First-principles data

bare Cu(100), surface Cu atom (bonded to 8 Cu, and to C of the adsorbate; 0.1 Å above the adsorbate-free surface's top heavy atom; one of 2 alike) beside the adsorbed product of the step AlMe3 → AlMe2* + Me*, coverage 0.99 per nm²
functional: RPBE ΔSCF on r2SCAN+rVV10 geometries
remark: its lab check passed, but had no case like this; the product may have lower forms
E_B(Cu 2p3/2) (E_F = 0, calibrated to one experimental line): 932.56 eV
binding energy offset of the copper 2p3/2 photoemission peak from the substrate's own peak: -0.25 eV